At the N12 level, BaSrMo2O8 in Pm (biaxial ε∥ = +1.6%, (100) plane) shows a strain energy of 1.018 meV per atom and a mean in-plane stress σ∥ (positive = tensile) of 0.779 GPa.
According to LDA, MoCoNi2Al2 in I4/mmm (remark: doubtful: it includes the strain energy of another functional's geometry) has an E_mix (ref. MoNi3Al2 and MoCo3Al2, both P4/mmm) of 10.85 meV per atom.
At the PBEsol level, CoIr5 in P4/mmm shows a volume per atom of 13.5 Å^3/atom.
At the SG4 level, Pd2CuZn in P-1 shows a D(E) averaged from about 0.4 eV below to about 0.4 eV above EF of 0.455 states/eV per atom.